(010) orthorhombic HfMoSi surface [Pnma, orthorhombic], 3.5 Å thick film | PET-OMat-S (machine-learned potential) | γ$_{surf}$: 2.4 J/m²